Computed values

[DD-PBE0 on HSE06 geometries] zinc-blende GaAs (F-43m), As on Ga's site next to Be on Ga's site, charge 0, spin 1/2, about Cs symmetry, nucleus: As with 3 Ga at 2.46 to 2.47 Å and 1 As at 2.58 Å, with the most spin (remark: the isotropic part lacks core polarization): isotropic part of the ⁷⁵As hyperfine interaction = 219 MHz, ⁷⁵As dipolar hyperfine coupling A_dip (A∥ = A_iso + 2A_dip) = 61.5 MHz